According to optB88-vdW//r2SCAN+rVV10, the reaction MoCl5 → MoCl4* + Cl* at a full inhibitor layer of trimethoxy(propyl)silane (bound by Si(nPr)(OMe)3 → SiC6H15O3* + ½ H2; 1.9 per nm²) on bare Ru(0001) (1.57 nm² cell) (remark: not checked against measurements; an unconfirmed saddle; the inhibitors move aside, over an unknown barrier) has a transition-state energy referenced to the reactants at infinite separation of -3.69 eV and an inhibitor-induced shift in transition-state energy (inhibited minus uninhibited surface, each at its best site) of 1.26 eV.
At the r2SCAN+rVV10 level, the reaction benzaldehyde → C7H6O(CH3)* (in which the surface's Si-C bond parts, with what it took from the surface in brackets) on SiOCH model surface of methylated a-SiO$_{2}$ (2.8 Si-CH$_{3}$/nm², 1.4 OH/nm²) (1.45 nm² cell) (remark: this method missed its lab check on barriers; one patch of a glass that a learned potential made; the slab may have a lower form) shows a transition-state energy referenced to the reactants at infinite separation of 2.06 eV.
At the HSE06-D3(BJ)//r2SCAN+rVV10 level, the reaction Mo(C6H6)2 → Mo(C6H6)* + C6H6 at a full inhibitor layer of acetic acid (bound by AcOH + OH* → C2H3O2* + H2O; 5.4 per nm²), less one molecule per cell, on a-Al$_{2}$O$_{3}$ with a surface OH coverage of 7.2 per nm² (1.11 nm² cell) (remark: not checked against measurements; a lower path may exist; a structure isn't fully relaxed; an unconfirmed saddle; one patch of a glass that a learned potential made; the reference layer relaxed to a lower form; the slab has a lower form) shows a transition-state energy referenced to the reactants at infinite separation of 1.02 eV and an inhibitor-induced shift in transition-state energy (inhibited minus uninhibited surface, each at its best site) of 0.21 eV.
At the optB88-vdW//r2SCAN+rVV10 level, the reaction MoOF4 → MoF4* + O* at a full inhibitor layer of aniline (bound by aniline → C6H6N* + ½ H2; 2.0 per nm²) on bare W(110) slab (1.48 nm² cell) (remark: not checked against measurements) shows a transition-state energy referenced to the reactants at infinite separation of -3.88 eV, an inhibitor-induced shift in transition-state energy (inhibited minus uninhibited surface, each at its best site) of -0.25 eV and a ΔE$_{r}$ for forming the adsorbed products from the non-interacting reactants of -4.53 eV.
At the optB88-vdW//r2SCAN+rVV10 level, the reaction N-H* + Ru(EtCp)2 → N-Ru(EtCp)* + EtCpH (Ru(EtCp)2 = bis(ethylcyclopentadienyl)ruthenium) at a full inhibitor layer of acetic acid (bound by AcOH + NH2* → C2H3O2* + NH3; 4.3 per nm²), less one molecule per cell, on a-Si$_{3}$N$_{4}$ slab terminated by NH$_{2}$ (4.3 nm⁻²) and NH (4.3 nm⁻²) (1.16 nm² cell) (remark: not checked against measurements; a spectator ligand has slipped on or left its metal; an unconfirmed saddle; its edge-sharing tetrahedra may be unusually reactive; one patch of a glass that a learned potential made; the slab has a lower form) shows a transition-state energy referenced to the reactants at infinite separation of 1.85 eV, an activation barrier from the adsorbed state of 3.00 eV and an inhibitor-induced shift in transition-state energy (inhibited minus uninhibited surface, each at its best site) of 0.56 eV.
At the rev-vdW-DF2//r2SCAN+rVV10 level, the reaction Mo(NtBu)2(NMe2)2 → Mo(NtBu)(NMe2)2* + NtBu* (Mo(NtBu)2(NMe2)2 = bis(tert-butylimido)bis(dimethylamido)molybdenum) at a full inhibitor layer of acetylacetone (enol) (bound by Hacac → C5H7O2* + ½ H2; 3.3 per nm²) on bare Mo(110) slab (1.54 nm² cell) (remark: not checked against measurements; from a constrained structure, not a true saddle; its electronic state is in doubt; the inhibitors move aside, over an unknown barrier) shows a transition-state energy referenced to the reactants at infinite separation of 6.21 eV, an activation barrier from the adsorbed state of 6.86 eV and an inhibitor-induced shift in transition-state energy (inhibited minus uninhibited surface, each at its best site) of 10.42 eV.
At the ωB97M-V//r2SCAN+rVV10 level, the reaction O-H* + Hf(MeCp)2Me2 → O-Hf(MeCp)2Me* + CH4 (Hf(MeCp)2Me2 = dimethylbis(methylcyclopentadienyl)hafnium) at a full inhibitor layer of (dimethylamino)trimethylsilane (bound by SiMe3(NMe2) + H* → SiC3H9* + C2H7N; 2.5 per nm²), less one molecule per cell, on a-HfO$_{2}$ with a surface OH coverage of 6.7 per nm² (1.19 nm² cell) (remark: not checked against measurements; one patch of a glass that a learned potential made) shows a transition-state energy referenced to the reactants at infinite separation of 0.23 eV, an activation barrier from the adsorbed state of 1.47 eV and an inhibitor-induced shift in transition-state energy (inhibited minus uninhibited surface, each at its best site) of 0.66 eV.
According to optB88-vdW//r2SCAN+rVV10, the reaction WF6 → WF6* (between the inhibitors) at a full inhibitor layer of butanethiol (bound by BuSH → C4H9S* + ½ H2; 5.6 per nm²), less one molecule per cell, on clean TiN(100) (1.78 nm² cell) (remark: not checked against measurements; the inhibitors move aside, over an unknown barrier; the reference layer relaxed to a lower form; the top may be a constrained point on the way into the layer) has a transition-state energy referenced to the reactants at infinite separation of -0.50 eV and an activation barrier from the adsorbed state of 0.18 eV.
At the optB88-vdW//r2SCAN+rVV10 level, the reaction O-H* + WF6 → O-WF5* + HF on amorphous RuO$_{2}$ film on Ru(0001) bearing 3.8 OH/nm² (model of the native oxide on Ru) (1.57 nm² cell) (remark: r2SCAN+rVV10 missed its lab check on barriers; a lower path may exist; its electronic state is in doubt; one patch of a glass that a learned potential made) shows a transition-state energy referenced to the reactants at infinite separation of -0.18 eV.
According to optB88-vdW//r2SCAN+rVV10, the reaction MoCl5 → MoCl4* + Cl* at a full inhibitor layer of acetic acid (bound by AcOH + OH* → C2H3O2* + H2O; 4.5 per nm²) on hydroxylated m-ZrO$_{2}$(-111) with 4.5 bridging OH/nm² (1.33 nm² cell) (remark: not checked against measurements; a higher saddle may lie on the way; an unconfirmed saddle; other bonds change too) has a transition-state energy referenced to the reactants at infinite separation of 0.14 eV, an activation barrier from the adsorbed state of 1.01 eV and an inhibitor-induced shift in transition-state energy (inhibited minus uninhibited surface, each at its best site) of 2.87 eV.
At the optB88-vdW//r2SCAN+rVV10 level, the reaction HfI4 → HfI3* + I* at a full inhibitor layer of 3-hexyne (bound by hexyne → C6H9* + ½ H2; 2.7 per nm²) on bare Cu(111) slab (1.48 nm² cell) (remark: not checked against measurements; the inhibitors move aside, over an unknown barrier) shows a transition-state energy referenced to the reactants at infinite separation of -1.02 eV, an activation barrier from the adsorbed state of 0.28 eV, an inhibitor-induced shift in transition-state energy (inhibited minus uninhibited surface, each at its best site) of 0.94 eV and a ΔE$_{r}$ for forming the adsorbed products from the non-interacting reactants of -1.08 eV.
According to r2SCAN+rVV10, the reaction O-H* + MoCl5 → O-MoCl4* + HCl at a full inhibitor layer of bis(dimethylamino)dimethylsilane (bound by SiMe2(NMe2)2 + H* → SiC4H12N* + C2H7N; 2.0 per nm²) on a-TiO$_{2}$ with a surface OH coverage of 4.1 per nm² (1.46 nm² cell) (remark: not checked against measurements; one patch of a glass that a learned potential made) has a transition-state energy referenced to the reactants at infinite separation of -0.30 eV, an inhibitor-induced shift in transition-state energy (inhibited minus uninhibited surface, each at its best site) of 0.68 eV, a ΔE$_{r}$ for forming the adsorbed products from the non-interacting reactants of -0.90 eV and a ΔE, separated reactants → separated products of -0.58 eV.
According to HSE06-D3(BJ)//r2SCAN+rVV10, the reaction O-H* + Ru(PhEt)(Et-chd) → O-Ru(Et-chd)(PhEt·H)* (Ru(PhEt)(Et-chd) = (1-ethyl-1,4-cyclohexadiene)(ethylbenzene)ruthenium) on W native oxide, modeled as a-WO$_{3}$ with 4.1 OH/nm² (1.46 nm² cell) (remark: r2SCAN+rVV10 missed its lab check on barriers; a lower path may exist; its electronic state is in doubt; one patch of a glass that a learned potential made) has a transition-state energy referenced to the reactants at infinite separation of -0.58 eV.
At the rev-vdW-DF2//r2SCAN+rVV10 level, the reaction Ru(tmm)(CO)3 → Ru(tmm)(CO)2* + CO (Ru(tmm)(CO)3 = tricarbonyl(trimethylenemethane)ruthenium) at a full inhibitor layer of butylphosphonic acid (bound by BuPO3H2 + OH* → PC4H10O3* + H2O; 5.6 per nm²), less one molecule per cell, on Cu$_{2}$O(100) with a bridging OH density of 5.6 nm⁻², as a model of the native oxide on Cu (1.43 nm² cell) (remark: not checked against measurements; a structure isn't fully relaxed; a surface atom is drawn up, over an unknown barrier; from a constrained structure, not a true saddle; the reference layer relaxed to a lower form) shows a transition-state energy referenced to the reactants at infinite separation of 3.59 eV, an activation barrier from the adsorbed state of 4.13 eV and an inhibitor-induced shift in transition-state energy (inhibited minus uninhibited surface, each at its best site) of 2.67 eV.
According to r2SCAN+rVV10, the reaction Si-H + NH3 → Si-NH2 + H2 of one molecule with one Si-H bond in hydrogenated amorphous silicon carbide (SiC:H) with 42% H (modelled as Si40C44H60) (at one 1.49 Å bond picked as typical, with the attacked Si bonded to 2 H and 2 C, and the leaving H to 1 Si) (remark: barely checked against measurements; the glass is a bond-switching model; probably about 0.2 eV too low, to judge by coupled cluster on molecules) has a ΔE‡ (relative to the separated gas molecule and glass) of 1.96 eV and an energy barrier relative to the most stable pre-reaction complex at the bond of 2.05 eV.
At the r2SCAN+rVV10 level, the reaction Si-C + NH3 → Si-NH2 + H-C of one molecule with one Si-C bond in amorphous SiOCN containing 11 atomic percent hydrogen (modeled as Si$_{40}$O$_{40}$N$_{18}$C$_{10}$H$_{14}$) (at one 1.84 Å bond picked as typical, with the attacked Si bonded to 1 O and 3 C, and the leaving C to 2 H and 2 Si at angles of 105°, 109° and 114° to the bond) (remark: barely checked against measurements; the glass is a bond-switching model; probably about 0.2 eV too low, to judge by coupled cluster on molecules) shows a ΔE‡ (relative to the separated gas molecule and glass) of 2.51 eV.
At the PBE0-D3(BJ) on r2SCAN+rVV10 geometries level, the reaction Si-O + HBr → Si-Br + H-O of one molecule with one Si-O bond in organosilicate glass (SiCOH) with one methyl group to each Si (modelled as Si22C22O33H66) (at one 1.64 Å bond picked for a low transition state, with the attacked Si bonded to O at 1.61, O at 1.64, O at 1.64 and C at 1.84 Å, and the leaving O to 2 Si at an angle of 127° to the bond) (remark: barely checked against measurements; the glass is a bond-switching model; probably about 0.2 eV too low, to judge by coupled cluster on molecules) shows a ΔE‡ (relative to the separated gas molecule and glass) of 0.86 eV and an energy barrier relative to the most stable pre-reaction complex at the bond of 1.37 eV.
At the r2SCAN on r2SCAN+rVV10 geometries level, the reaction B-N + NH3 → B-NH2 + H-N of one molecule with one B-N bond in amorphous SiBCN containing 8 atomic percent hydrogen (modeled as Si$_{28}$B$_{24}$N$_{54}$C$_{8}$H$_{10}$) (at one 1.46 Å bond picked for a low transition state, with the attacked B bonded to 1 N and 2 C, and the leaving N to 1 B and 2 Si at angles of 98° and 130° to the bond) (remark: barely checked against measurements; the glass is a bond-switching model; this glass's gap and easiest reactions may be those of defects; probably about 0.2 eV too low, to judge by coupled cluster on molecules; the attacked bond doesn't fully break) shows a ΔE‡ (relative to the separated gas molecule and glass) of 0.21 eV and an energy barrier relative to the most stable pre-reaction complex at the bond of 1.24 eV.
At the optB88-vdW//r2SCAN+rVV10 level, the reaction MoCp2H2 → MoH(C5H5)2* + H* (MoCp2H2 = bis(cyclopentadienyl)dihydridomolybdenum) on bare Pt(111) slab (1.07 nm² cell) (remark: r2SCAN+rVV10 missed its lab check on barriers; its electronic state is in doubt) shows a transition-state energy referenced to the reactants at infinite separation of -1.96 eV.